Calculated properties

Sm9Ga4 in I4/m, (100) surface plane, terminated by a half-occupied layer of Sm, with Sm and SmGa beneath by DFT-r2SCAN => scalar surface stress ½ Tr f (positive if tensile) 1.0 N/m
Ba2CaV2O8 in R-3m, (01-15) surface plane, O-terminated, with 2 O, O and Ba2CaV2 beneath, from the bulk band edges by DFT-HSE06 => E_vac − E_CBM 2.01 eV
AlTi3N4 in Pm-3m, Si in dilute solid solution by DFT-r2SCAN (remark: it replaces Ti; with a chemical potential of -2.86 eV for the replaced atom) => heat of solution ΔH_sol from the pure element 0.51 eV
BeSnAsP in I212121, Cr on Sn's site, in the growth that favours it most by r2SCAN with HSE06 band edges (remark: further charges may be stable) => defect formation energy at the valence band maximum (q = 0) 1.39 eV, defect formation energy at the valence band maximum (q = -1) 2.06 eV, defect formation energy at the valence band maximum (q = -2) 3.46 eV, defect formation energy at the valence band maximum (q = -3) 5.45 eV
Cu6Zn3As4S12 in R3, (01-12) surface plane, CuS-terminated, with CuS and Zn beneath, from the bulk band edges by DFT-r2SCAN => ionisation energy 5.25 eV
aluminum nitride, interstitial As atom, in the growth that favours it most by r2SCAN with HSE06 band edges => formation energy with the Fermi level at midgap 9.48 eV
alpha-strontium aluminate, Sr interstitial, in the growth that favours it most by r2SCAN with HSE06 band edges (remark: further charges may be stable) => formation energy with the Fermi level at midgap -1.02 eV
PbSnTe2 in R3m, Pb vacancy, in the growth that favours it most by r2SCAN+rVV10 with HSE06 band edges => formation energy with the Fermi level at midgap -0.42 eV
Co3Ru in P-6m2, Mn in dilute solid solution by DFT-r2SCAN (remark: it replaces Ru; with a chemical potential of 0.0 eV for the replaced atom) => heat of solution ΔH_sol from the pure element -0.31 eV
Ag2PSe3 in P212121, As on Se's site, site 4a at 0.21 0.88 0.74, in the growth that favours it most by r2SCAN with HSE06 band edges => formation energy with the Fermi level at midgap 0.57 eV
IGZO in P2/m, Sn substitutional on In paired with a W substitutional on In, an ordered alloy by DFT-HSE06 => binding energy Eb (positive = bound) for Fermi level at the conduction band minimum -0.37 eV, binding energy Eb (positive = bound) for neutral pair from neutral constituents -0.37 eV
Y5Sb3 in P63/mcm, (10-10) surface, ending in Sb over Y by r2SCAN+rVV10 => perpendicular relaxation of the outermost antimony atoms away from the slab's central plane 0.04 Å
Ba6O5F in C2/m, (10-1) surface plane, Ba-terminated, with Ba5O5F beneath by DFT-r2SCAN => surface energy per unit area 0.35 J m-2
gallium vanadate in I-4, (112) surface plane, O-terminated, with 2 O beneath, from the bulk band edges by DFT-HSE06 => E_vac − E_CBM 4.76 eV
HfSiO4 in I41/amd, Al on Si's site next to N on O's site by DFT-r2SCAN (remark: the host may rearrange around Al_Si–N_O(+2)) => metastable E(+2/+1) - E_VBM 1.96 eV
half-Heusler ZrNiSn in F-43m, Sb on Sn's site by r2SCAN with HSE06 band edges (remark: further charges may be stable; Its formation energy is below zero at every Fermi level, so either the crystal takes up this defect in bulk, or a competing phase that would limit it isn't listed) => E(+1/0) - E_VBM 0.57 eV, E_CBM - E(+1/0) 0.01 eV
cubic Y2O3 in Ia-3, Zn on Y's site by DFT-r2SCAN (remark: some electrons of Zn_Y(-3) may be the host's own) => E(-1/-3) - E_VBM 4.60 eV
LiTlNd2Mo4O16 in C2/c, missing Nd atom, in the growth that favours it most by r2SCAN with HSE06 band edges (remark: further charges may be stable) => formation energy with the Fermi level at midgap 1.36 eV
Mn23C6 in Fm-3m, neutral C vacancy, C-rich by DFT-r2SCAN => E_form 1.19 eV
barium titanate in Amm2, missing O atom, site 4e at 0.5 0.24 0.27, in the growth that favours it most by r2SCAN with HSE06 band edges (remark: further charges may be stable; By its imaginary polar vibration the perfect crystal would distort at 0 K, and these numbers are for the undistorted form) => defect formation energy at the valence band maximum (q = +2) -6.38 eV, defect formation energy at the valence band maximum (q = +1) -2.84 eV
PtVTe5 in Cmcm by r2SCAN+rVV10 => layer thickness d (between outermost atomic centres) 4.36 Å, bulk interlayer spacing 6.57 Å, shortest interatomic distance between layers 3.90 Å
GaAl3O6 in P-1, F on O's site, site 2i at 0.12 0.83 0.67, in the growth that favours it most by r2SCAN with HSE06 band edges (remark: further charges may be stable) => formation energy with the Fermi level at midgap 0.32 eV
Ca2Bi2Se5 in P-3m1, Ca antisite on the Bi site, in the growth that favours it most by r2SCAN+rVV10 with HSE06 band edges => formation energy with the Fermi level at midgap 0.09 eV
ordered BaZr0.5Ti0.5O3 in Fm-3m, missing O atom by DFT-HSE06 (remark: further charges may be stable) => E(+2/+1) - E_VBM 3.63 eV, E_CBM - E(+2/+1) 0.23 eV, E(+1/0) - E_VBM 3.82 eV, E_CBM - E(+1/0) 0.05 eV